Computed values

Compound & Symmetry & System & observed & Functional & Remark & Result \\
\hline
BeCN$_{2}$(100) surface & I$\bar{4}$m2, No. 119 & film thickness 8.9 Å & - & DFT-HSE06 & - & theoretical band-gap energy 5.36 eV \\
beta-SnLi & - & - & - & DFT-HSE06 & - & electronic density of states near the Fermi level (within about 0.4 eV) 0.224 states/eV per atom \\
GeSi$_{4}$C$_{4}$Sn & I$\bar{4}$, No. 82 & neutral silicon antisite on the tin site (SiSn), 40-atom supercell, referenced to the pure elements & - & DFT-HSE06 & - & formation energy -1.04 eV \\
PdNiNb$_{4}$S$_{8}$ & P$\bar{1}$, No. 2 & - & - & DFT-r2SCAN & - & atomic volume 17.1 Å3/atom \\
Ni$_{2}$PdCo & P$\bar{6}$m2, No. 187 & - & - & EAM (force field) & without LO-TO splitting & ω$_{max}$(Γ) 293 cm-1 \\
Pt$_{2}$RuSc$_{3}$ & P$\bar{3}$m1, No. 164 & - & - & DFT-PBEsol & without LO-TO splitting & ω$_{max}$(Γ) 258 cm-1 \\
Ni$_{3}$Pt$_{2}$Fe$_{3}$Mn$_{2}$(110) surface & P4mm, No. 99 & film thickness 3.7 Å & - & HSEsol & not the ground state; doubtful & degree of spin polarisation around E$_{F}$ -15.73 % \\
NbHf$_{4}$C$_{2}$N$_{3}$(010) surface & Cm, No. 8 & film thickness 9.0 Å & - & DFT-HSE06 & - & theoretical band-gap energy 0.00 eV \\
TcKCl$_{3}$ & Cc, No. 9 & sulfur-for-chlorine substitution (SCl) (site 1 of 6), 1/24 substitution & - & PBEsol+DMFT & - & largest lasting magnetic moment of any d shell in the paramagnetic regime 0.548 μ_B; instantaneous d-shell moment (maximum over sites) 1.753 μ_B \\
RhBa$_{3}$C$_{3}$N$_{3}$ & P6$_{3}$/m, No. 176 & aluminum-for-carbon substitution (AlC), 1/12 substitution & - & AM05 & doubtful: it includes the strain energy of another functional's geometry & substitutional energy 1.77 eV \\
ordered GaSe$_{0.5}$S$_{0.5}$ & P$\bar{3}$m1, No. 164 & nanosheet, 2-layer & - & rev-vdW-DF2 & - & theoretical band-gap energy 1.64 eV \\
HgGa2S2Se2 & P1 & Al substituting for Hg, 1 in 5 & - & DFT (LDA) & - & theoretical maximum gap around the Fermi energy 1.103 eV; theoretical E$_{gap}$ (HOMO-LUMO) 0.000 eV \\
TaTiC & R3m, No. 160 & - & - & AM05 & - & electronic density of states near the Fermi level (within about 0.4 eV) 0.671 states/eV per atom \\
Bi$_{2}$O$_{2}$Se(100) surface & C2/c, No. 15 & film thickness 12.4 Å & Bi2O2Se (I4/mmm): ionisation energy 5.1 eV (n-type, valence band level) & vdW-DF2 & - & ionization potential 4.62 eV \\
NiPdFe$_{2}$(100) surface & I4/mmm, No. 139 & film thickness 5.4 Å & - & EAM (force field) & - & surface energy σ 1.68 J/m2 \\
Nb$_{3}$Ti$_{3}$Zr & - & (001)-oriented film, roughly 15 angstroms thick, using the ordered phase's crystallographic axes, outermost zirconium atoms replaced by hafnium & - & optB88-vdW & - & electronic density of states near the Fermi level (within about 0.2 eV) 1.504 states/eV per atom \\